Calculated properties

Gd2Fe3Ni7 (space group Cmmm) by r²SCAN → largest atomic moment 7.20 μB, magnetisation 0.22 T, size of the spin polarisation at Fermi level 65 %, lead of parallel spins over the best other order -41 meV per magnetic atom
Ba2BiMgO6 (space group Fm-3m, #225) by r²SCAN → largest atomic moment 0.17 μB, magnetisation 0.08 T, size of the spin polarisation at Fermi level 100 %, lead of parallel spins over the best other order 8 meV per magnetic atom
TaFeRuIn (space group F-43m, #216) by r²SCAN → largest atomic moment 2.35 μB, magnetisation 0.00 T, size of the spin polarisation at Fermi level 0.00 %, lead of parallel spins over the best other order -51 meV per magnetic atom
Nb2Si2P5 (space group R3m) by r²SCAN+D4 (remark: the magnetic order is undecided) → largest atomic moment 0.10 μB, magnetisation 0.03 T, size of the spin polarisation at Fermi level 62 %
YMn2H6 (space group F-43m, #216) by r²SCAN → largest atomic moment 4.17 μB, magnetisation 0.00 T, lead of parallel spins over the best other order -26.4 meV per magnetic atom
Ca2MgIrO6 (space group P21/c, #14) by r²SCAN → largest atomic moment 1.14 μB, magnetisation 0.00 T, lead of parallel spins over the best other order -53 meV per magnetic atom
MnSnGeO5 (space group P-1, #2) by r²SCAN+U → largest atomic moment 4.13 μB, magnetisation 0.00 T, lead of parallel spins over the best other order -2.7 meV per magnetic atom
Na6Cu3Ti2GeO12 (space group C2/m) by r²SCAN+U (remark: the magnetic order is undecided) → largest atomic moment 0.69 μB, magnetisation 0.14 T, lead of parallel spins over the best other order 0.0 meV per magnetic atom
SrCrF5 (space group C2/c, #15) by r²SCAN+U → largest atomic moment 2.37 μB, magnetisation 0.00 T, lead of parallel spins over the best other order -3 meV per magnetic atom
Ni(BrO3)2 (space group Pa-3, #205) by r²SCAN+U (remark: the magnetic order is undecided) → largest atomic moment 1.71 μB, magnetisation 0.17 T, lead of parallel spins over the best other order 0.0 meV per magnetic atom
Ag5CuO8 (space group P-1) by r²SCAN+U → largest atomic moment 0.60 μB, magnetisation 0.00 T, size of the spin polarisation at Fermi level 0.00 %, lead of parallel spins over the best other order -6 meV per magnetic atom
CoPN2 (space group Fdd2, #43) by r²SCAN → largest atomic moment 1.82 μB, magnetisation 0.62 T, lead of parallel spins over the best other order 55 meV per magnetic atom
Ra2BaCoO4(O2) (space group P-1, #2) by r²SCAN+U → largest atomic moment 2.94 μB, magnetisation 0.00 T, lead of parallel spins over the best other order -5.5 meV per magnetic atom
TiTe (space group P63/mmc) by r²SCAN+rVV10 → largest atomic moment 1.29 μB, magnetisation 0.00 T, size of the spin polarisation at Fermi level 0.00 %, lead of parallel spins over the best other order -92 meV per magnetic atom
CuHg3O4 (space group C2/c, #15) by r²SCAN+U → largest atomic moment 0.65 μB, magnetisation 0.00 T, lead of parallel spins over the best other order -14 meV per magnetic atom
Ba3IrN3 (space group P63/m, #176) by r²SCAN → largest atomic moment 0.20 μB, magnetisation 0.00 T, size of the spin polarisation at Fermi level 0.00 %, lead of parallel spins over the best other order -9 meV per magnetic atom